Calculated properties

Sn₂NbTe₂ (I4/mmm) | rVV10 | E_form: 0.1 eV per atom
Hf₈Rh₂AgAu (I4/mmm) | r2SCAN+SOC | E_form: -0.5 eV per atom
Ga₇P₂Bi₄Sb (R3m) | PBEsol | E_form: 0.0 eV per atom
Li₂NaZnF₆ (I4/m) | HSE06 | E_form: -2.2 eV per atom
BaAuGe (P-6m2) | SCAN | E_form: -0.8 eV per atom
ordered In₀.₄Al₀.₆P (R3m) | PET-OMat-S (machine-learned potential) | E_form: -0.4 eV per atom
LuAgO2 (P63/mmc) | HSE06 | E_form: -2.3 eV per atom
Cu₃Zn₂Al (Cmmm) | PBEsol | E_form: -0.2 eV per atom
Ag2O3 (Fdd2) | HSE06 (remark: doubtful: it includes the strain energy of another functional's geometry) | E_form: 0.3 eV per atom; vs measured: formation enthalpy 33.9 kJ/mol (298 K)
CrP2 (P63/mmc) | SOGGA11 | E_form: -0.5 eV per atom
InAl₂P₂N (Imm2) | SCAN+rVV10 | E_form: -0.7 eV per atom
Cs₄Sr₄P₂BiAs (I4mm) | PET-OMat-S (machine-learned potential) | E_form: -0.7 eV per atom
Hf₂Zr₂S₅Te₃ (Pm) | vdW-DF-cx (remark: doubtful: it includes the strain energy of another functional's geometry) | E_form: -1.4 eV per atom
CsHgBrICl (P2₁/m) | LAK (remark: doubtful: it includes the strain energy of another functional's geometry) | E_form: -1.2 eV per atom
Cd6S4SeTe (P3m1) | r2SCAN | E_form: -0.7 eV per atom
Li₂CdSnSe₂Te₂ (C2) | TPSS | E_form: -0.7 eV per atom
Mg2Ti2Au2AgZn (P-4m2) | HSE06 | E_form: -0.3 eV per atom
LaCo₂In₂B (P4/mmm) | r2SCAN | E_form: -0.2 eV per atom
Li₃TaS₃Te (R3m) | r2SCAN | E_form: -1.2 eV per atom
Sr₃Al₂P₄ (C2/c) | MACE-MPA-0 (machine-learned potential) | E_form: -1.0 eV per atom
KLaSn2O6 (Imm2) | LDA | E_form: -2.3 eV per atom
Mg₂YSi₂ (P4/mmm) | HSE06 | E_form: -0.4 eV per atom
Cs₃TaS₂Po₂ (Fmm2) | HSE06 | E_form: -1.1 eV per atom
Na₂HgSiS₄ (I4̄2m) | WC | E_form: -0.8 eV per atom